Calculated properties

formula; space group; system; theory; remark; result
monoclinic Hf2RuAu6; #12; (100) surface, 12.0 Å thick film; optB88-vdW; -; mean density of states in a window of roughly ±0.2 eV centred on EF 0.452 states/eV per atom
monoclinic CoNi2Si6; #12; -; r2SCAN meta-GGA; -; mean density of states in a window of roughly ±0.2 eV centred on EF 0.140 states/eV per atom
TiTa2Nb6; C2/m; (001) surface, 15.1 Å film; HSE06 hybrid DFT; -; mean density of states in a window of roughly ±0.2 eV centred on EF 1.046 states/eV per atom
Ag3Cu; -; (0001)-oriented slab, ca. 9 Å thick, outermost silver exchanged for gold; PBEsol+D3; -; mean density of states in a window of roughly ±0.2 eV centred on EF 0.233 states/eV per atom
orthorhombic CoAsS; #31; (010) surface, 4.5 Å thick film; vdW-DF2; -; mean density of states in a window of roughly ±0.2 eV centred on EF 0.583 states/eV per atom
TiMo8; C2/m; (100) surface, 18.0 Å film; r2SCAN meta-GGA; -; mean density of states in a window of roughly ±0.2 eV centred on EF 0.613 states/eV per atom
Zr4Ag3; I4/mmm; (100) surface, 6.7 Å film; DFT-LDA; -; mean density of states in a window of roughly ±0.2 eV centred on EF 1.145 states/eV per atom
NbW4Mo; P3m1; (11-20) surface, 9.0 Å film; MS-B86bl; doubtful; mean density of states in a window of roughly ±0.2 eV centred on EF 0.647 states/eV per atom
orthorhombic TiCuB; #63; (001) surface, 6.0 Å thick film; r2SCAN meta-GGA; -; mean density of states in a window of roughly ±0.2 eV centred on EF 0.638 states/eV per atom
tetragonal CrIr5; #123; (110) surface, 5.7 Å thick film; DFT (PBEsol); doubtful; "mean density of states in a window of roughly ±0.2 eV centred on EF 1.396 states/eV per atom; spin polarisation near the Fermi level 2.29 %; maximum local spin moment 1.796 μ_B"
orthorhombic V2Pt; #69; (001) surface, 11.7 Å thick film; MGGAC; -; mean density of states in a window of roughly ±0.2 eV centred on EF 1.333 states/eV per atom
orthorhombic IrGaGe2; #63; (110) surface, 7.1 Å thick film; r²SCAN+SOC; -; mean density of states in a window of roughly ±0.2 eV centred on EF 0.352 states/eV per atom
Pd8In; -; (110) film, about 12 Å thick ({100} on the underlying cubic axes), with Pt for the outermost Pd; HSE06 hybrid DFT; doubtful; mean density of states in a window of roughly ±0.2 eV centred on EF 0.823 states/eV per atom
cubic HfZrMoZn; #216; (110) surface, 9.3 Å thick film; HSE06 hybrid DFT; -; mean density of states in a window of roughly ±0.2 eV centred on EF 0.655 states/eV per atom
ThCr2Si2-type BaRh2As2; I4/mmm; (101) surface, 11.5 Å film; r2SCAN meta-GGA; -; mean density of states in a window of roughly ±0.2 eV centred on EF 0.469 states/eV per atom
Ta2NbC3; P-3m1; (10-10) surface, 10.9 Å film; DFT-LDA; -; mean density of states in a window of roughly ±0.2 eV centred on EF 0.427 states/eV per atom
rhombohedral Ru3Rh3Co2; #166; (11-20) surface, 5.3 Å thick film; r2SCAN meta-GGA; doubtful; "mean density of states in a window of roughly ±0.2 eV centred on EF 1.089 states/eV per atom; spin polarisation near the Fermi level -17.90 %; maximum local spin moment 2.155 μ_B"
Mg5Rh6Bi; -; (010)-oriented slab, approx. thickness: 13 Å, orientation: {110} (parent cubic basis), substitution: Zn for outermost Mg; DFT (PBEsol); -; mean density of states in a window of roughly ±0.2 eV centred on EF 0.457 states/eV per atom
trigonal MnSbTe; #156; 2D sheet, 3 monolayers; DFT-LDA; -; "mean density of states in a window of roughly ±0.2 eV centred on EF 0.608 states/eV per atom; spin polarisation near the Fermi level -4.07 %; maximum local spin moment 2.909 μ_B"
Ir2In3; -; (0001)-oriented slab, ca. 11 Å thick, outermost indium exchanged for gallium; v2-sregTM; -; mean density of states in a window of roughly ±0.2 eV centred on EF 0.493 states/eV per atom
La2Zn6Ge3; P-62m; (10-10) surface, 6.6 Å film; DFT (PBEsol); doubtful; mean density of states in a window of roughly ±0.2 eV centred on EF 0.398 states/eV per atom
hexagonal Y2SnC; #194; (10-10) surface, 9.3 Å thick film; WC; -; mean density of states in a window of roughly ±0.2 eV centred on EF 0.431 states/eV per atom
trigonal BaY2S3; #164; (10-10) surface, 10.3 Å thick film; r2SCAN meta-GGA; -; mean density of states in a window of roughly ±0.2 eV centred on EF 0.444 states/eV per atom
rhombohedral SrAgIn2; #166; (11-20) surface, 9.3 Å thick film; DFT (PBEsol); -; mean density of states in a window of roughly ±0.2 eV centred on EF 0.557 states/eV per atom